formula & space group & case & functional & calculated band-gap energy [eV] & measured \\
\hline
θ-aluminum oxide & No. 12 & uniaxial [100] strain of +3.6%, laterally clamped & mBJ & 6.3 & unstrained Al2O3 (θ, C2/m): band gap = 7.4 eV \\
BaZnBiSb & I4/mmm & - & M06-SX & 0.0 & - \\
monoclinic Al5Rh2Ti & No. 8 & ε_[001] = +1.6%, uniaxial & DFT-LDA & 0.0 & - \\
4H-zinc(II) selenide & No. 186 & initial space group P63mc, form 2 & RS-DDH & 2.5 & ZnSe (F-43m): band gap = 2.6 eV (300 K) \\
Cs2TiClBr5 & I4mm & - & OFR2 & 1.7 & - \\
cubic silver hexachlororhenate (Ag2ReCl6) & No. 225 & - & MVS & 1.8 & - \\
orthorhombic Mo2TaZrS8 & No. 25 & (010)-plane biaxial strain: +2%, cell clamped out of plane & r2SCAN meta-GGA & 0.0 & - \\
Nb2NiAl3 & P63/mmc & -2.4% biaxial strain in the (10-10) plane & DFT (PBEsol) & 0.0 & - \\